Computed values

At the r2SCAN meta-GGA level, H diffusion along the Σ3 (110) twist grain boundary in bcc Mo (remark: this method missed its lab check) shows an activation energy for migration of interstitial H along [1$\bar{1}$2] of 0.44 eV and an activation energy for migration of interstitial H along [1$\bar{1}$$\bar{1}$] of 0.45 eV. At the RPBE//rev-vdW-DF2 level, a CHC adlayer on Al-terminated D0₂₃ ZrAl$_{3}$(110) (1.47 nm² of surface per periodic cell) (remark: not checked against measurements; the surface itself rearranges; may be far too high, as forms that rebuild the surface were set aside) shows a ΔE$_{f}$ per adsorbate at 12.2 nm^-2 vs. CH$_{4}$(g) and H$_{2}$(g), mean of 4.32 eV. At the binary-encounter-Bethe (BEB) theory on G0W0 levels//ωB97X-D3(BJ) level, gaseous Al(O2CH) (name: (formato)aluminium) (remark: not checked against measurements) shows a total cross section for ionization by electron impact at 10 eV of 0.354 Å², a total cross section for ionization by electron impact at 12 eV of 0.854 Å², a total cross section for ionization by electron impact at 15 eV of 1.79 Å², a total cross section for ionization by electron impact at 20 eV of 3.42 Å², a total cross section for ionization by electron impact at 30 eV of 5.78 Å² and a total cross section for ionization by electron impact at 50 eV of 7.71 Å². At the HSE06 hybrid DFT level, interstitial O in amorphous In-Ga oxide (In:Ga = 1:2) (at a site where it rests at charge 0 as a peroxide ion, with O bonded to Ga at 1.91 Å, Ga at 1.94 Å, and O bonded to Ga at 1.99 Å, Ga at 2.03 Å, Fermi level at the conduction band minimum, against ½O2) (remark: a learned potential made the glass; not checked against measurements, and a related check on crystals missed; one site in one model; includes a lasting rearrangement of the glass) shows an E$_{form}$, charge state -2 of -1.16 eV.